## K2OsCl5Br in I4mm
DFT-PBE results
unit cell dimension a: 7.095 angstrom
unit-cell parameter c: 10.16 angstrom
mass per unit volume: 3.414 g/cm³
mean nearest-neighbour (NN) spacing: 2.630 angstrom

## LiCu2P2 in I4/mmm, +1.2% uniaxial strain along [001]
DFT-PBEsol results
D(E) averaged from about 0.2 eV below to about 0.2 eV above E_F: 0.195 states/eV per atom

## WSSe, sheet
HSEsol results
calculated E_g^dir: 2.398 eV

## cubic germanium monosulfide in Fm-3m
DFT-PBEsol results
bulk modulus B: 73 GPa
experiment: GeS (alpha-SnS type, Pnma): bulk modulus 40.7 GPa